Computed values

Crystal & Space group & Case & Theory & Remark & Electron affinity [eV] \\
\hline
HfTiSe4 & Imma & (110) surface, 5.2 Å film & hybrid DFT (HSE06) & - & 4.54 \\
PtSe2Br2 & - & nanosheet & HISS & - & 5.28 \\
(100) ordered Ga0.5Al0.5P surface & #12 & 6.4 Å thin film & DFT (LDA) & - & 3.58 \\
HfSeHBr & #160 & nanosheet, 1-layer & DFT (LDA) & doubtful & 4.30 \\